Simulation summary

| compound | space group | theory | mean electron effective mass [m_e] |
|---|---|---|---|
| elemental sulfur (S) | P3$_{2}$21 | vdW-DF-C09 | 0.60 |